Computed values

Q: What does r2SCAN molecular dynamics give for the recoil ejection of SiH from the surface of initially bare Si(111), with adatoms and rest atoms (2×2), then modified (added H: 1.3 per nm²) (SiH group with 3 Si–Si bonds to the solid and its Si at 1.49 Å below the outermost atom, launched as a whole with 9.114 eV along the outward normal, 1.54 nm² surface cell, T = 0 K, single trajectory)?
A: The perpendicular kinetic energy E⊥ of SiH at 96.69 fs is 0.44 eV.